Q: What does r2SCAN+D3(BJ) give for Zn3Mg2O5 in #44 (remark: doubtful)?
A: The orientationally averaged effective hole mass (harmonic average) is 0.894 m_e.

Q: What does GGA-PBEsol give for HgCs2S2O6 in #166 (remark: doubtful)?
A: The orientationally averaged effective hole mass (harmonic average) is 7.133 m_e.

Task: estimate the DFT-LDA result for Ga2InPAs2 in #44 (-1% isotropic strain within the (001) plane).
Answer: orientationally averaged effective hole mass (harmonic average) 0.068 m_e, E_strain 1.620 meV/atom and ⟨σ_∥⟩ (tension positive) -1.131 GPa

Task: estimate the LAK result for AlYIn2N4 in #8.
Answer: orientationally averaged effective hole mass (harmonic average) 1.456 m_e

Q: What does r2SCAN meta-GGA give for Ga4InAlP4As2 in #8?
A: The orientationally averaged effective hole mass (harmonic average) is 0.243 m_e.

Q: What does GGA-PBEsol give for Ga3InO6 in #8 (remark: doubtful)?
A: The orientationally averaged effective hole mass (harmonic average) is 1.528 m_e.

Q: What does PBE+D3(BJ) give for Mg2SbCl in R3m (remark: doubtful)?
A: The orientationally averaged effective hole mass (harmonic average) is 0.236 m_e.

Task: estimate the DFT-LDA result for alpha-Si3N4.
Answer: orientationally averaged effective hole mass (harmonic average) 1.410 m_e

Task: estimate the GGA-PBEsol result for PbSnO3 in Pm-3m (on the lattice of PbTiO3).
Answer: orientationally averaged effective hole mass (harmonic average) 0.597 m_e

Q: What does GGA-PBEsol give for HfSi4C5 in #156?
A: The orientationally averaged effective hole mass (harmonic average) is 0.709 m_e.

Task: estimate the GGA-PBE result for In4Ga3AlN8 in Pm.
Answer: orientationally averaged effective hole mass (harmonic average) 0.218 m_e

Task: estimate the DFT-LDA result for sulvanite NbCu3S4 in #215 (-1% uniaxial deformation along [001]).
Answer: orientationally averaged effective hole mass (harmonic average) 0.718 m_e, E_strain 0.662 meV/atom and uniaxial stress (tension positive) -1.136 GPa